DFT results

When Hf2ZrC2N [P2/m, monoclinic] is calculated with DFT-PBEsol, the density is 11.12 g/cm^3, the nearest-neighbor distance averaged over all atoms is 2.275 Å, the a-axis lattice constant is 5.620 Å, the b-axis lattice constant is 3.247 Å, the unit-cell edge length c is 7.958 Å and the β (conventional cell) is 90.02 °.
We ran rev-vdW-DF2 on PbGeSe2 [I41/amd] and found that its density is 6.988 g/cm^3, its nearest-neighbor distance averaged over all atoms is 2.843 Å, its a-axis lattice constant is 5.944 Å, its unit-cell edge length c is 11.78 Å, its mean nearest-neighbour (NN) distance of lead for a coordination number of 6 is 3.013 Å and its mean nearest-neighbour (NN) distance of germanium for a coordination number of 6 is 2.917 Å.
When WTeMo2O12 [I4mm, tetragonal] is calculated with DFT-PBE, the density is 5.137 g/cm^3, the nearest-neighbor distance averaged over all atoms is 1.864 Å, the a-axis lattice constant is 7.606 Å, the unit-cell edge length c is 7.769 Å, the mean nearest-neighbour (NN) distance of tungsten for a coordination number of 5 is 1.914 Å and the mean nearest-neighbour (NN) distance of tellurium for a coordination number of 5 is 1.920 Å.
When Cs2Ca2Br5Cl [I4/mmm] is calculated with DFT-PBE, the density is 3.463 g/cm^3, the nearest-neighbor distance averaged over all atoms is 3.066 Å, the a-axis lattice constant is 8.178 Å, the unit-cell edge length c is 11.20 Å, the mean nearest-neighbour (NN) distance of bromine for a coordination number of 2 is 2.889 Å and the mean nearest-neighbour (NN) distance of chlorine for a coordination number of 2 is 2.722 Å.
When Cd2TeSe [P-4m2, tetragonal] is calculated with DFT-PBE, the density is 5.445 g/cm^3, the nearest-neighbor distance averaged over all atoms is 2.745 Å, the mean nearest-neighbour (NN) distance of tellurium for a coordination number of 4 is 2.839 Å and the mean nearest-neighbour (NN) distance of selenium for a coordination number of 4 is 2.713 Å.
We ran DFT-PBE on CdMnO2 [Cm] and found that its density is 5.450 g/cm^3, its nearest-neighbor distance averaged over all atoms is 2.081 Å, its a-axis lattice constant is 12.81 Å, its b-axis lattice constant is 3.517 Å, its unit-cell edge length c is 8.353 Å and its β (conventional cell) is 104.5 °.
We ran DFT-PBEsol on Hf2TiZrO8 [P-42m, tetragonal] and found that its density is 8.151 g/cm^3, its nearest-neighbor distance averaged over all atoms is 1.989 Å, its a-axis lattice constant is 5.024 Å, its unit-cell edge length c is 5.037 Å, its mean nearest-neighbour (NN) distance of hafnium for a coordination number of 4 is 2.077 Å and its mean nearest-neighbour (NN) distance of titanium for a coordination number of 4 is 1.860 Å.
We ran DFT-PBEsol on SrSiN2 [Cmce, orthorhombic] and found that its density is 4.384 g/cm^3, its nearest-neighbor distance averaged over all atoms is 1.936 Å, its a-axis lattice constant is 5.490 Å, its b-axis lattice constant is 11.01 Å, its unit-cell edge length c is 7.204 Å and its mean nearest-neighbour (NN) distance of strontium for a coordination number of 6 is 2.747 Å.
When LiAg3Pd2H4 [Amm2, orthorhombic] is calculated with DFT-r2SCAN, the density is 8.111 g/cm^3, the nearest-neighbor distance averaged over all atoms is 1.816 Å, the a-axis lattice constant is 4.571 Å, the b-axis lattice constant is 4.575 Å, the unit-cell edge length c is 10.72 Å and the average nearest-neighbor distance for silver atoms is 1.975 Å.
We ran DFT-PBEsol on Si2As3PO14 [P1] and found that its density is 4.269 g/cm^3, its nearest-neighbor distance averaged over all atoms is 1.659 Å, its a-axis lattice constant is 4.494 Å, its b-axis lattice constant is 6.492 Å, its unit-cell edge length c is 7.387 Å and its mean nearest-neighbour (NN) distance of phosphorus for a coordination number of 4 is 1.544 Å.
When Sn3GeAsS2Cl [Pm] is calculated with rev-vdW-DF2, the density is 4.995 g/cm^3, the nearest-neighbor distance averaged over all atoms is 2.591 Å, the a-axis lattice constant is 4.499 Å, the b-axis lattice constant is 3.972 Å, the unit-cell edge length c is 11.22 Å and the β (conventional cell) is 90.02 °.
We ran DFT-PBE on V4Co4SnSi3 [P-43m, cubic] and found that its density is 6.349 g/cm^3, its nearest-neighbor distance averaged over all atoms is 2.362 Å, its a-axis lattice constant is 5.518 Å, its mean nearest-neighbour (NN) distance of silicon for a coordination number of 4 is 2.363 Å and its mean nearest-neighbour (NN) distance of tin for a coordination number of 4 is 2.474 Å.